Simulation summary

| Crystal | Symmetry | Case | Method | Remark | Hole eff. mass (directional harmonic avg.) [mₑ] |
|---|---|---|---|---|---|
| BaCaTi₂O₆ | P4/mmm, no. 123 | (001) in-plane biaxial strain of +1.5% | DFT (PBE) | doubtful | 1.181 |